Within DFT-r2SCAN, Fe3Co2 (No. 139) is found to have a K_0 of 196 GPa.
Within DFT-r2SCAN, Mg3Zn11 (No. 71) is found to have a volume per atom of 15.8 Å³/atom.
the (010) Pt3CuAl surface (No. 63) was studied in DFT-r2SCAN, where its work function equals 5.46 eV.
YMn2C2 (No. 70) was studied in DFT-r2SCAN, where its heat of formation equals -0.23 eV/atom.
Within the study of a defect (r2SCAN, against HSE06's band edges), a Cr_Si center in SiN2 (No. 205) is found to have an E_form (mid-gap Fermi level, growth conditions favoring the defect) of -0.70 eV.
A neutral V_O center in Pb3TiO5 (No. 11) (oxygen chemical potential at its upper limit) was studied in DFT-r2SCAN, where its E_f equals 3.68 eV.
Within DFT-r2SCAN, the (100) Mn5Si surface (No. 12) is found to have a surface energy per unit area of 1.67 J m⁻².
Within DFT-r2SCAN, the (001) LiIr4Al3 surface (No. 139) is found to have a r2SCAN E_ads(H2O, molecular) of -0.40 eV.
Within r2SCAN+U, the (010) Na2CrO4 surface (No. 63) is found to have an adsorption energy of H2O at a cation site of -0.77 eV, an adsorption energy of NH3 at a cation site of -0.63 eV and an adsorption energy difference (H2O minus NH3) at a metal or metalloid cation site of -0.14 eV.
Ti3Co2Ga3 (No. 123) was studied in DFT-r2SCAN, where its volume per atom equals 14.0 Å³/atom.
Within DFT-r2SCAN, TiRhZn (P-3m1) is found to have a volume per atom of 14.2 Å³/atom.
the (201) BaTaO2N surface (No. 123) was studied in DFT-r2SCAN, where its ionisation energy equals 4.54 eV.